{"formula": "surface-bound C2H2 on aluminum-terminated NiAl(100)", "xc": "detailed balance with unit sticking on rev-vdW-DF2", "remark": "this method missed its lab check on binding energies", "log10 of the rate constant for desorption in s⁻¹ at 200 °C": -15.7, "log10 of the rate constant for desorption in s⁻¹ at 300 °C": -10.0, "log10 of the rate constant for desorption in s⁻¹ at 400 °C": -6.0}
{"formula": "adsorbed tin cluster of 2 atoms on clean RuO2(110)", "case": "most stable structure located, not reacted with the substrate", "xc": "DFT-PBEsol", "remark": "the same calculation in r2SCAN+rVV10 missed its lab check; the slab's magnetism may be an artefact", "energy gain per atom on clustering of isolated adatoms (positive if clustering is favorable) [eV]": 0.02, "energy to remove one atom from the cluster as an isolated adatom [eV]": 0.03}
{"formula": "interstitial H near the interface of amorphous ZrO2 on amorphous Al2O3", "case": "4.7 Å into the amorphous Al2O3 from interface 2, bonded to 1 O at charge +1, bonded to 2 Al at charge -1", "xc": "DFT-r2SCAN", "remark": "one site in one model; its depth differs with its charge; the same calculation in HSE06 missed its lab check", "U_eff = E(q+1) + E(q−1) − 2E(q) at q = 0 [eV]": -2.92}
{"formula": "Rh(SiH3)(CO)2⁻ formation through loss of neutral CO in DEA to gaseous Rh(SiH3)(CO)3", "xc": "CCSD(T)//ωB97X-D3(BJ)", "remark": "not checked against measurements", "thermodynamic threshold (T = 0 K) [eV]": -0.29}